Calculated properties

Compound  Symmetry  Case  Theory  Remark  Energy of substitution [eV]
La2PtN2  I4/mmm  As substituting for N, 1 in 10  optB88-vdW  doubtful: it includes the strain energy of another functional's geometry  2.03